Calculated properties

Calculations on the gas-phase reaction RhF3 → RhF2 + F with a collision-limit estimate on r2SCAN-D4//PBE0-D3(BJ) (remark: not checked against measurements) yield a log₁₀ of the upper-bound high-pressure-limit rate coefficient in s⁻¹ at 200 °C of -17.1, a log₁₀ of the upper-bound high-pressure-limit rate coefficient in s⁻¹ at 300 °C of -11.4 and a log₁₀ of the upper-bound high-pressure-limit rate coefficient in s⁻¹ at 400 °C of -7.4.
Calculations on the gas-phase reaction [Mg(SH)2]2 → 2 Mg(SH)2 with a collision-limit estimate on CCSD(T)//PBE0-D3(BJ) (remark: not checked against measurements) yield a log₁₀ of the upper-bound high-pressure-limit rate coefficient in s⁻¹ at 200 °C of -1.0, a log₁₀ of the upper-bound high-pressure-limit rate coefficient in s⁻¹ at 300 °C of 2.4 and a log₁₀ of the upper-bound high-pressure-limit rate coefficient in s⁻¹ at 400 °C of 4.8.
With a collision-limit estimate on CCSD(T)//PBE0-D3(BJ), we obtain for the gas-phase reaction NbCl4(hmds) → NbCl4 + hmds (hmds: bis(trimethylsilyl)amido) (remark: not checked against measurements) a log₁₀ of the upper-bound high-pressure-limit rate coefficient in s⁻¹ at 200 °C of -13.2, a log₁₀ of the upper-bound high-pressure-limit rate coefficient in s⁻¹ at 300 °C of -7.1 and a log₁₀ of the upper-bound high-pressure-limit rate coefficient in s⁻¹ at 400 °C of -2.9.
Calculations on the gas-phase reaction TaO(NEt2)3 → TaO(NEt2)2 + NEt2 with a collision-limit estimate on PBE0-D3(BJ) (remark: not checked against measurements) yield a log₁₀ of the upper-bound high-pressure-limit rate coefficient in s⁻¹ at 200 °C of -19.7, a log₁₀ of the upper-bound high-pressure-limit rate coefficient in s⁻¹ at 300 °C of -12.6 and a log₁₀ of the upper-bound high-pressure-limit rate coefficient in s⁻¹ at 400 °C of -7.6.
With a collision-limit estimate on r2SCAN-D4//PBE0-D3(BJ), we obtain for the gas-phase reaction HfCl4(PH3) → HfCl4 + PH3 (remark: not checked against measurements; at the collision or kT/h limit) a log₁₀ of the upper-bound high-pressure-limit rate coefficient in s⁻¹ at 300 °C of 13.1.
With a collision-limit estimate on CCSD(T)//PBE0-D3(BJ), we obtain for the gas-phase reaction Cr(CO)5(NMe3) → Cr(CO)5 + NMe3 (remark: not checked against measurements; the program warned about an electronic state) a log₁₀ of the upper-bound high-pressure-limit rate coefficient in s⁻¹ at 200 °C of 3.9, a log₁₀ of the upper-bound high-pressure-limit rate coefficient in s⁻¹ at 300 °C of 6.7 and a log₁₀ of the upper-bound high-pressure-limit rate coefficient in s⁻¹ at 400 °C of 8.6.
Calculations on the gas-phase reaction CuBr → Cu + Br with a collision-limit estimate on ωB97M(2)//PBE0-D3(BJ) (remark: not checked against measurements) yield a log₁₀ of the upper-bound high-pressure-limit rate coefficient in s⁻¹ at 200 °C of -21.1, a log₁₀ of the upper-bound high-pressure-limit rate coefficient in s⁻¹ at 300 °C of -14.9 and a log₁₀ of the upper-bound high-pressure-limit rate coefficient in s⁻¹ at 400 °C of -10.5.
Calculations on the gas-phase reaction SeCl(NEt2) → SeCl + NEt2 with a collision-limit estimate on r2SCAN-D4//PBE0-D3(BJ) (remark: not checked against measurements) yield a log₁₀ of the upper-bound high-pressure-limit rate coefficient in s⁻¹ at 200 °C of -4.7, a log₁₀ of the upper-bound high-pressure-limit rate coefficient in s⁻¹ at 300 °C of -0.6 and a log₁₀ of the upper-bound high-pressure-limit rate coefficient in s⁻¹ at 400 °C of 2.3.
Calculations on the gas-phase reaction SbF2 → SbF + F with a collision-limit estimate on ωB97M-V//PBE0-D3(BJ) (remark: not checked against measurements) yield a log₁₀ of the upper-bound high-pressure-limit rate coefficient in s⁻¹ at 200 °C of -32.9, a log₁₀ of the upper-bound high-pressure-limit rate coefficient in s⁻¹ at 300 °C of -24.4 and a log₁₀ of the upper-bound high-pressure-limit rate coefficient in s⁻¹ at 400 °C of -18.4.
Calculations on the gas-phase reaction HfCl4(NHMe2) → HfCl4 + HNMe2 with a collision-limit estimate on ωB97M(2)//PBE0-D3(BJ) (remark: not checked against measurements) yield a log₁₀ of the upper-bound high-pressure-limit rate coefficient in s⁻¹ at 200 °C of 5.8, a log₁₀ of the upper-bound high-pressure-limit rate coefficient in s⁻¹ at 300 °C of 8.0 and a log₁₀ of the upper-bound high-pressure-limit rate coefficient in s⁻¹ at 400 °C of 9.4.
Calculations on the gas-phase reaction AlH2(NEtMe) → AlH2 + NEtMe with a collision-limit estimate on ωB97M-V//PBE0-D3(BJ) (remark: not checked against measurements) yield a log₁₀ of the upper-bound high-pressure-limit rate coefficient in s⁻¹ at 200 °C of -25.4, a log₁₀ of the upper-bound high-pressure-limit rate coefficient in s⁻¹ at 300 °C of -17.7 and a log₁₀ of the upper-bound high-pressure-limit rate coefficient in s⁻¹ at 400 °C of -12.3.
With a collision-limit estimate on ωB97M-V//PBE0-D3(BJ), we obtain for the gas-phase reaction RuCp2 → RuCp + Cp (remark: not checked against measurements; unsure, as CCSD(T) disagrees) a log₁₀ of the upper-bound high-pressure-limit rate coefficient in s⁻¹ at 200 °C of -41.7, a log₁₀ of the upper-bound high-pressure-limit rate coefficient in s⁻¹ at 300 °C of -30.6 and a log₁₀ of the upper-bound high-pressure-limit rate coefficient in s⁻¹ at 400 °C of -22.7.